At the r2SCAN+rVV10 level, Mg2InBi in P4/mmm shows an ε″ (interband, 3 eV) of 14 and an ε″ (interband, 5 eV) of 2.8.